Computed values

supported Rh cluster of 2 atoms on α-SiO2(101) (cristobalite) with 4.9 single SiOH/nm², unreacted with the surface by r²SCAN+rVV10 (remark: this method missed its lab check; rests on an intact structure that is metastable against reacting with the surface) -> energy of the heaped or upright form less the flat-lying form 0.10 eV
Ni_2 on TiN(111) with the next N plane completely substituted by O, unreacted with the surface by r²SCAN+rVV10 (remark: this method missed its lab check; rests on an intact structure that is metastable against reacting with the surface; an idealized termination) -> energy of the heaped or upright form less the flat-lying form 0.51 eV
Mg_6 cluster on monolayer WSe2, unreacted with the surface by rev-vdW-DF2 (remark: the same calculation in r2SCAN+rVV10 missed its lab check; rests on an intact structure that is metastable against reacting with the surface) -> energy of the heaped or upright form less the flat-lying form 0.33 eV
Ti_5 cluster on the clean distorted cubic TaN(100) surface, unreacted with the surface by GGA-PBEsol (remark: the same calculation in r2SCAN+rVV10 missed its lab check; a larger cell may hold a lower, longer shape; rests on an intact structure that is metastable against reacting with the surface; a soft, vacancy-free slab, unlike the real crystal) -> energy of the heaped or upright form less the flat-lying form 0.31 eV
3-atom tungsten nucleus on the clean α-Al2O3(0001) surface, unreacted with the surface by r²SCAN+rVV10 (remark: this method missed its lab check; the flat form isn't level) -> energy of the heaped or upright form less the flat-lying form 0.40 eV
a 4-atom Ag cluster on Cu(100), unreacted with the surface by r²SCAN+rVV10 (remark: this method missed its lab check) -> energy of the heaped or upright form less the flat-lying form 0.98 eV
adsorbed ruthenium cluster of 2 atoms on graphene, unreacted with the surface by rev-vdW-DF2 (remark: the same calculation in r2SCAN+rVV10 missed its lab check) -> energy of the heaped or upright form less the flat-lying form 0.13 eV
Mo cluster with 4 atoms on Ag(111), unreacted with the surface by RPBE (remark: the same calculation in r2SCAN+rVV10 missed its lab check; rests on an intact structure that is metastable against reacting with the surface) -> energy of the heaped or upright form less the flat-lying form 0.47 eV